Calculated properties

[transition-state theory on optB88-vdW//r2SCAN+rVV10] a-Al₂O₃ with a surface OH coverage of 7.2 per nm², reaction phenol → OPh* + H* (by O-H scission), 1.11 nm² cell, gas at 10 Pa (remark: r2SCAN+rVV10 missed its lab check on sticking probabilities; a lower path may exist; includes a surface proton's move; one patch of a glass that a learned potential made; the product can fall back, so it assumes a further step that takes 1 s; the slab has a lower form; with estimated vibrations): log10 of net reaction events per site per second at 150 °C, disregarding competing reactions = -0.9, log10 of net reaction events per site per second at 250 °C, disregarding competing reactions = -2.2, log10 of net reaction events per site per second at 350 °C, disregarding competing reactions = -4.1, log10 of net reaction events per site per second at 450 °C, disregarding competing reactions = -5.5
[HSE06 on r2SCAN geometries] amorphous Ga2O3, O atom (neighbours Ga at 1.85 Å (which has 4 O), Ga at 1.88 Å (5 O), Ga at 1.93 Å (3 O); 3.13 Å from the defect) at an O vacancy holding one H (charge 0; as H on metal; the missing O was bonded to 3 Ga; nearest metals Ga at 1.8 Å, Ga at 2.2 Å, Ga at 2.2 Å, Ga at 3.0 Å and Ga at 3.2 Å) (remark: not checked against measurements; a learned potential made the glass; this form is never the stable one in HSE06): ¹⁷O isotropic hyperfine coupling constant = -97.0 MHz, principal ¹⁷O hyperfine coupling constant of smallest magnitude = -83.0 MHz, principal value of A(¹⁷O) with the second-largest magnitude = -84.0 MHz, ¹⁷O hyperfine principal value (largest in magnitude) = -123 MHz
[DFT (PBEsol)] polar orthorhombic HfO₂ (space group 29) with cation-site Al at 6.25% and compensating O vacancies on 1.56% of the O sublattice, (001) film at +2% biaxial strain, one quasi-random Hf30Al2O63 cell, uniform polarization reversal with oxygen crossing the cation planes, through Pbcm (remark: not checked against measurements): energy barrier for polarization reversal = 175.8 meV per formula unit, energy of the switched state referenced to the as-built state, dopants staying on the same sites = 11.1 meV per formula unit, ½ΔP on switching, c-axis component = 74.9 μC cm⁻²
[PBE0-D3(BJ) on r2SCAN+rVV10 geometries] amorphous SiBCN (hydrogen content 8 at.%, cell composition Si₂₈B₂₄N₅₄C₈H₁₀), reaction Si-C + H2O → Si-OH + H-C of one molecule with one Si-C bond, at one 1.82 Å bond picked for a low transition state, with the attacked Si bonded to 3 N and 1 C, and the leaving C to 1 B and 2 Si at angles of 106° and 133° to the bond (remark: barely checked against measurements; the glass is a bond-switching model; other bonds change too; this glass's gap and easiest reactions may be those of defects; probably about 0.2 eV too low, to judge by coupled cluster on molecules; the attacked bond doesn't fully break): barrier height from the molecule's lowest-energy configuration adjacent to the bond = 0.86 eV
[LAK on r2SCAN geometries] amorphous InGaZnO4 (cooled at 270 K/ps), O atom (bonded to 1 Ga and 2 Zn; 3.25 Å from the defect) at an O vacancy holding one H (charge -1; as H on metal; the missing O was bonded to 2 In and 2 Zn; nearest metals Zn at 1.9 Å, In at 2.0 Å, In at 2.5 Å, Zn at 2.8 Å and In at 3.5 Å) (remark: such values missed their lab check; a learned potential made the glass; metals trap two of the electrons, and in HSE06 such forms are almost never as stable as charge +1; includes a lasting rearrangement of the glass): C_Q(¹⁷O) = 4.06 MHz
[PW6B95-D3(BJ)//ωB97X-D3(BJ)] vapor-phase conversion of TiF₄ and SiH₂I₂ into TiF₃I and SiH₂FI by exchange of ligands (remark: not checked against measurements): reaction enthalpy ΔH_r (298 K) = -13.8 kJ mol⁻¹
[ωB97M-V//PBE0-D3(BJ)] gas-phase reaction GeCpCl3 → GeCpCl2 + Cl: BDE_298 = 384.0 kJ mol⁻¹, free energy change ΔG for the reaction at 298 K, 1 bar = 340 kJ mol⁻¹, free energy change ΔG for the reaction at 500 K, 1 bar = 309 kJ mol⁻¹, free energy change ΔG for the reaction at 700 K, 1 bar = 278 kJ mol⁻¹
[r2SCAN+rVV10] amorphous SiO2 with 2.1 OSiMe3 and 2.1 OH per nm², etch step (*O)3Si(OSi(CH3)3) + HCl(g) → (*O)2SiCl(OSi(CH3)3) + *OH (HCl breaking the Si-O back bond), at the Si that starts bonded to O at 1.59, O at 1.61, O at 1.65 and O at 1.65 Å, whose 1.65 Å bond breaks, 1.45 nm² cell (remark: one patch of a glass that a learned potential made; one site of one small amorphous model): outward supercell dipole with surface-bound products minus that of the starting surface = 0.05 e Å
[PBEsol ΔSCF on r2SCAN+rVV10 geometries] β-Si3N4(0001) with 6.0 NH2 and 6.0 NH per nm², C atom (bonded to 2 H, C and Ga; one of 3 alike) of intact adsorbed GaEt3, coverage 0.67 per nm² (remark: its lab check passed, but had no case like this): E_B(C 1s) (adsorbate-free surface E_vac = 0, calibrated to one experimental line) = 287.41 eV
[rev-vdW-DF2] the reaction CH2CC* → CHCC* + H* on Si-terminated PtSi(011) (axes b < a < c) (remark: the barrier may be too low, as DFT didn't follow the whole path): C-H bond length in the transition state (breaking bond) = 1.81 Å, abs(ν_imag) at the TS, rigid slab = 398 1/cm, Bader charge on the adsorbate in the transition state (net) = -1.56 e, zero-point energy correction to the forward activation energy = -0.18 eV
[r2SCAN meta-GGA] amorphous In-Ga-Zn-O (In:Ga:Zn = 1:2:1), O atom (bonded to 2 Ga and 1 Zn; to 3 Ga and 1 Zn without the defect; 3.98 Å from the defect) at interstitial H (charge -1; as a hydroxyl; nearest metals Zn at 2.4 Å, Ga at 2.5 Å, Zn at 2.6 Å, Ga at 2.7 Å and Zn at 2.7 Å) (remark: such values missed their lab check; a learned potential made the glass; it may ionize in a larger cell; metals trap two of the electrons, and in HSE06 such forms are almost never as stable as charge +1): C_Q(¹⁷O) = 4.06 MHz, quadrupolar asymmetry = 0.79
[vdW-DF2] TaCl₅ adsorption complex on clean Ru(0001), coverage 0.99 per nm², intact (remark: the same calculation in r2SCAN+rVV10 missed its lab check): binding energy to the surface (negative if bound) = -2.03 eV
[r2SCAN meta-GGA] amorphous In-Ga-Zn-O (In:Ga:Zn = 2:1:3), Zn atom (neighbours O at 1.90, 1.92 and 1.94 Å; nearest metal In at 2.64 Å; 3.81 Å from the defect) at an O vacancy (charge +1; the missing O was bonded to 3 In and 1 Zn; nearest metals In at 2.3 Å, In at 2.4 Å, Zn at 2.5 Å, In at 2.8 Å and Ga at 3.0 Å) (remark: not checked against measurements; a learned potential made the glass; the isotropic part lacks core polarization; this form is never the stable one in HSE06): contact hyperfine coupling to the Zn-67 nucleus = 21.5 MHz, principal ⁶⁷Zn hyperfine coupling constant of smallest magnitude = 8.0 MHz, intermediate-magnitude principal value of the ⁶⁷Zn hyperfine tensor = 15.0 MHz, largest-magnitude ⁶⁷Zn A-tensor principal component = 41.5 MHz
[HSE06 ΔSCF on r2SCAN+rVV10 geometries] bare Si(100), with buckled dimers (p(2×2)), O atom (bonded to C and Si; one of 3 alike) of intact adsorbed Si(OEt)4, coverage 0.85 per nm² (remark: not checked against measurements; at best metastable, as a reacted form is lower): shift in oxygen 1s binding energy from that of oxygen bonded to carbon and silicon in tetraethoxysilane vapour = 0.51 eV
[RPBE-D3//r2SCAN+rVV10] ZnEt2 adsorbed on hydroxylated monoclinic ZrO2(-111), with 4.5 bridging OH per nm², coverage 0.75 per nm², intact (remark: not checked against measurements; a bond of the surface opens): binding energy to the surface (negative if bound) = -1.00 eV
[r2SCAN+rVV10] antipolar o-Hf₀.₅Zr₀.₅O₂ (Pbca) with Si substituted at 6.25% of the cation sites, clamped to the polar phase's (111) plane at -1% biaxial strain, in its own lowest orientation, one quasi-random Hf15Zr15Si2O64 cell: average Bader charge of Si = 3.27 e, average Bader charge of Hf = 2.73 e, average Bader charge of Zr = 2.69 e, average Bader charge of O = -1.37 e